First-principles data

When Er-doped monoclinic Hf0.5Zr0.5O2 (P21/c) with Er on 18.8% of cation sites and charge-compensating vacancies on 4.69% of O sites (zero pressure, one Hf13Zr13Er6O61 SQS) is calculated with r2SCAN+rVV10 (remark: not checked against measurements), the mean optical permittivity is 4.52.
When InMe3 adsorbed on β-Si3N4(0001) with 6.0 OH and 6.0 NH per nm² (adsorbed without dissociation, 0.67/nm²) is calculated with r2SCAN+rVV10 (remark: the surface is metastable, as it has a lower form), the deformation energy of the surface is 0.20 eV, the deformation energy of the adsorbate is 0.05 eV, the interaction energy of the deformed adsorbate and surface is -1.06 eV and the nonlocal dispersion term of the adsorption energy is -0.33 eV.
When the gas-phase reaction Rh(Me-amd)(cod) → Rh(Me-amd) + cod (Me-amd: N,N'-dimethylacetamidinato, cod: 1,5-cyclooctadiene) is calculated with a collision-limit estimate on CCSD(T)//PBE0-D3(BJ) (remark: not checked against measurements; a ground state's spin is unsure), the log10 of an upper bound on the high-pressure rate constant in s⁻¹ (200 °C) is -22.6, the log10 of an upper bound on the high-pressure rate constant in s⁻¹ (300 °C) is -15.0 and the log10 of an upper bound on the high-pressure rate constant in s⁻¹ (400 °C) is -9.7.
We ran r2SCAN meta-GGA on V_O in a TiN(001)/m-HfO2(010)/TiN(001) stack (within the monoclinic HfO2 layer, d = 4.3 Å from the electrode's outermost plane, interface 1, 3 Hf neighbours, 9.4×10¹³ cm^-2) (remark: one site in one model) and found that its number of Bader electrons that the electrode gains from the defect is -0.02 and its shortest distance across the vacancy, Hf-Hf is 3.46 Å.
We ran DFT (PBEsol) on randomly distributed substitutional Al on Pt sites in trigonal Al3Pt2 in #164 (Pt-site fraction 15%, overall site fraction 6.0/100) and found that its density is 8.66 g/cm³ and its volume change from the perfect crystal with as many sites (uncertain by 0.5 points or more) is 1.7 %.
We ran PBE0-D3(BJ)//ωB97X-D3(BJ) on the gas-phase dissociative ionization e⁻ + TeMeCl → TeCl⁺ + CH3 + 2 e⁻ (remark: not checked against measurements) and found that its thermochemical threshold energy at 0 K is 11.05 eV.
We ran HSE06 on r2SCAN geometries on an O atom (bonded to 1 In and 3 Ga; to 1 In and 2 Ga without the defect; 2.83 Å from the defect) at an O vacancy holding one H (charge +1; as H on metal; the missing O was bonded to 1 In and 2 Ga; nearest metals Ga at 1.8 Å, Ga at 2.0 Å, In at 2.5 Å, In at 3.2 Å and Zn at 3.2 Å) in non-crystalline InGaZnO4 formed by cooling at 270 kelvin per picosecond (remark: such values missed their lab check; a learned potential made the glass; includes a lasting rearrangement of the glass; the sign means little, as η is near 1) and found that its quadrupole coupling C_Q of ¹⁷O is -4.11 MHz.
When OH⁻-induced Si–Si cleavage of SiHF2-SiH3 in water (cluster model for Si) (3 extra explicit H2O, [etchant] = 1 M, associative pathway) is calculated with ωB97M-V/SMD//B3LYP-D4 (remark: this method missed its lab check; no saddle was found, so a constrained structure stands in for it), the Gibbs energy of the first transition state relative to the separated reactants (Si-O forms and H transfer, 25 °C) is 33.5 kJ/mol.
We ran r2SCAN on r2SCAN+rVV10 geometries on one Xe atom in amorphous sp²-bonded BN (at one cell's lowest site, centred 2.82 Å from the nearest atom of the undisturbed glass, closest contact Xe to N 3.09 Å) (remark: not checked against measurements; the glass is a bond-switching model) and found that its solution energy (from the free gas, negative if bound) is 0.84 eV.
We ran optB88-vdW//rev-vdW-DF2 on RhCl(CO)2* on B-precovered Rh(111), 23.8 B nm⁻² (simulation cell of 1.01 nm² in the surface plane) (remark: the same calculation in rev-vdW-DF2 missed its lab check on clean surfaces; the surface itself rearranges; an adsorbed state may be short-lived; it may split as it lands; the layer has a lower arrangement that the search missed) and found that its adsorption energy (negative if bound) is -3.97 eV and its change in adsorption energy from the clean surface (positive if weaker) is -0.44 eV.
When amorphous indium gallium oxide (In:Ga = 2:1 in atomic ratio) with interstitial oxygen (site of a peroxide dumbbell at defect charge 0, one O lying 1.90 Å from Ga and 2.28 Å from In, its partner 1.89 Å from Ga and 2.48 Å from In, Fermi level at E_C, half of one O2 molecule as reference) is calculated with HSE06 (relaxed in HSE06) (remark: a learned potential made the glass; not checked against measurements, and a related check on crystals missed; one site in one model; the glass itself moved as HSE06 relaxed it), the formation energy (charge 0) is 0.92 eV and the formation energy (charge -2) is -0.53 eV.
We ran HSE06 hybrid DFT on the near-interfacial P_Si defect with H incorporated in SiO2-on-Si(001) (3.7 Å on the silicon side of interface no. 1) (remark: one site in one model; not checked against measurements) and found that its passivation reaction energy (negative if exothermic) exchanging atoms with H2 molecules (Fermi level at mid-gap of Si) is 0.90 eV.
We ran harmonic transition-state theory on r2SCAN+rVV10//rev-vdW-DF2 on Ti(NH3)Cl4* → Ti(HCl)(NH2)Cl3* on N/Ti-terminated TiN(100) (remark: the same calculation in rev-vdW-DF2 missed its lab check on barriers) and found that its log10 of the forward rate constant in s⁻¹ (200 °C) is -3.1, its log10 of the forward rate constant in s⁻¹ (300 °C) is -0.4, its log10 of the forward rate constant in s⁻¹ (400 °C) is 1.4 and its log10 of the backward rate constant in s⁻¹ (300 °C) is 10.6.
We ran r2SCAN meta-GGA on Ge in Fd-3m (in uniaxial strain normal to (100), lateral lattice held) and found that its in-plane normal stress (along [010], at the highest stress, positive in tension) is 3.77 GPa, its in-plane normal stress (perpendicular to [010] in the plane, at the highest stress, positive in tension) is 3.77 GPa, its shortest Ge-Ge distance (among the unstrained crystal's neighbours, at the highest stress) is 2.73 Å and its longest Ge-Ge distance (among the unstrained crystal's neighbours, at the highest stress) is 2.73 Å.
When the (O_i + H_i) complex in polar orthorhombic hafnium oxide in #29 (charge +1, at a 3-fold site of O, C1 symmetry, local vibrational mode: the 2nd highest of 4, mainly a stretch of O-O) is calculated with r2SCAN meta-GGA (remark: its lab check passed, but had no case like this; the structure may be metastable in r2SCAN), the harmonic wavenumber is 977 cm-1, the harmonic wavenumber (¹⁸O in place of ¹⁶O at the defect's O) is 951 cm-1 and the harmonic wavenumber (¹⁸O in place of ¹⁶O at an O 1.45 Å from the defect's O) is 948 cm-1.
When a layer of C adatoms on the Si-terminated (10-11) surface of hexagonal MoSi2 (simulation cell of 1.07 nm² in the surface plane) is calculated with optB88-vdW//rev-vdW-DF2 (remark: not checked against measurements; the surface itself rearranges; lies above a mixture of thinner and denser layers in rev-vdW-DF2), the mean formation energy per adsorbate (9.4 per nm², against CH4(g) and H2(g)) is 2.16 eV.